DFT results

indium selenide In3Se4 (space group #166) by r²SCAN+rVV10 -> net magnetic moment 0.00 μB per atom